Calculated properties

With rVV10, we obtain for As substituting for Se (next to 3 Pt) in SnPt2S2Se4 (C2/m) (1 in 12) a D(E) averaged from about 0.4 eV below to about 0.4 eV above EF of 0.177 states/eV per atom.

Calculations on Pt substituting for Au (site 2 of 4) in Au4AgCu2Sn5 (P3m1) (1 in 12) with mBEEF yield a D(E) averaged from about 0.4 eV below to about 0.4 eV above EF of 0.368 states/eV per atom.

With rev-vdW-DF2, we obtain for a Cd dopant on an Ag site (CdAg) (4-fold site) in Ba2PdAg3Sb4 (#115) (1 of 12 replaced) a D(E) averaged from about 0.4 eV below to about 0.4 eV above EF of 0.402 states/eV per atom.

Calculations on an As dopant on a Se site (AsSe) (site 1 of 4) in 6R-TaSe2 (1 of 16 replaced) with rVV10 (remark: doubtful: the cells may differ in a second way, such as a distortion that only some of them made, so their differences needn't come from the stated change) yield a D(E) averaged from about 0.4 eV below to about 0.4 eV above EF of 0.576 states/eV per atom.